Computed values

compound & symmetry & system & method & remark & electron effective mass m* [mₑ] \\
\hline
Ba3GeTe4 & P4/mmm & - & DFT-r2SCAN & - & 0.20 \\
carbon dioxide phase III & - & at a pressure of 4 GPa & rVV10 & - & 1.29 \\
BNH5Br & Cmc21 & - & PBEsol+D3 & - & 0.98 \\
Ca2Al2S5 & P-3m1 & - & HLE16 & - & 0.40 \\
ZrTi2Pt3Si3 & P3m1 & +1% biaxial strain in the (0001) plane & DFT-HSE06 & doubtful: the result may have an error that comes from the set-up or the analysis & 0.73 \\
Na2AgRhCl6 & Fm-3m & - & DFT-r2SCAN & - & 0.46 \\
C8H6Te2 & P21/c & - & PBEsol+D3(BJ) & doubtful & 2.55 \\
Li2CdSiS2Se2 & Cc & +1.5% (001) biaxial strain, out-of-plane dimension fixed & DFT-PBEsol & - & 0.22 \\
C7H3F2N & P21/m & at a pressure of 3 GPa & rVV10 & doubtful & 1.99 \\
NaLaZr2O6 & R3 & -0.75% axial strain in the [1-100] direction & DFT-r2SCAN & - & 1.57 \\
3R-Lu2CCl2 & - & +1% axial strain in the [1-100] direction & r²SCAN+D3(BJ) & doubtful & 0.50 \\
C6H12Se2 & P-1 & at a pressure of 2 GPa & DFT (LDA) & - & 2.28 \\
InAsO4 (indium orthoarsenate) & P21/c & - & DFT-PBEsol & - & 0.20 \\
Mg3MoN4 & Pmn21 & +1.5% biaxial strain parallel to (010) & DFT-HSE06 & - & 2.23 \\
C8H32B6CrO2 & P21/c & at 4.5 GPa & TASK & not the ground state; doubtful: the run may have ended in a false, metastable or unconverged electronic or spin state & 5.95 \\
Hf3S4Se2 & - & freestanding sheet & DFT-r2SCAN & doubtful & 0.38 \\
MgCd3S2Se2 & R3m & - & DFT-r2SCAN & - & 0.15 \\
LaVS4 & I41/a & - & optPBE-vdW & - & 1.76 \\
C4H4Cl2 & P-1 & at a pressure of 4.5 GPa & PBEsol+D3 & - & 0.86 \\
BiGaSeO6 & P312 & - & DFT-PBEsol & - & 0.80 \\
C6Cl4O6Ru2 & C2/m & at 2 GPa & DFT-HSE06 & - & 2.20 \\
La2Hf2SiO9 & C2/m & in the unit cell of La2Ti2SiO9 & DFT-r2SCAN & - & 1.19 \\
LiSc2BiO6 & R3 & -1.5% biaxial strain parallel to (0001) & HISS & doubtful & 0.83 \\
CdI2-type ytterbium diiodide & P-3m1 & - & rev-vdW-DF2 & - & 0.58 \\
La2PbI2 & R-3m & -0.5% biaxial strain parallel to (001) & r²SCAN+rVV10 & doubtful & 0.35 \\
C8H14O4 & P1 & +1% biaxial strain in the (010) plane, other dimensions held & rVV10 & doubtful & 6.91 \\
C4H4TlI3N2 & P-1 & - & HSE06+D3(BJ) & doubtful & 1.95 \\
ZnGaF5 & Immm & -3% axial strain in the [100] direction & DFT-r2SCAN & - & 0.45 \\
WMo3S6Se2 & Imm2 & at 0.5 GPa & rev-vdW-DF2 & doubtful & 0.68 \\
Na2InH5 & P4/mmm & - & DFT-PBEsol & - & 0.37 \\
Ca4PbO5 & I4 & - & DFT-r2SCAN & - & 0.97 \\
GaAl2S3 & C2/m & - & r²SCAN+D3(BJ) & - & 0.74 \\